WCo2Ni intermetallic, (100) film, ~9 Å thick ({110} of the parent tetragonal lattice), outermost Co replaced by Pt by LDA -> work function 5.30 eV
Co2Pt2Ni3 intermetallic (#12), (100) facet, 8.0 Å thick film by BEEF-vdW -> work function 4.82 eV
AgCu5 intermetallic (#65), (010) facet, 16.4 Å thick film by r2SCAN+SOC (remark: doubtful) -> DOS within ~0.2 eV of EF 0.374 states/eV per atom
Ca4Cd2AsPSb2 (#8) by HSE06 (remark: doubtful: it includes the strain energy of another functional's geometry) -> alloy formation enthalpy from the Cmc21 parent compounds Ca2CdAsSb and Ca2CdPSb 0.955 meV per atom